Calculated properties

With HISS, we obtain for a Re substitutional on Al (Re<sub>Al</sub>) in alpha-Al<sub>2</sub>O<sub>3</sub> (space group R-3c) (μ<sub>tot</sub>(q = -3) = 1 μB, μ<sub>tot</sub>(q = -4) = 0 μB) (remark: one charge is never the lowest (negative U); an unsure charge correction; such values missed their lab check) an emission width at 0 K (hole capture at charge -4) of 0.53 eV. Calculations on a complex of a Ti substitutional on In and an In monovacancy (Ti<sub>In</sub>–V<sub>In</sub>) in bixbyite In<sub>2</sub>O<sub>3</sub> (In sites with 6 O ligands, mean bond length 2.18 Å, and 6 O ligands, mean bond length 2.19 Å, net spin moment 2 μB when the charge is +2 and 1 μB when it is +1) with HISS (remark: the same atoms are lower as another defect; the host also self-traps holes; such values missed their lab check) yield a vertical photoionization energy (hole release from charge +2) of 2.35 eV.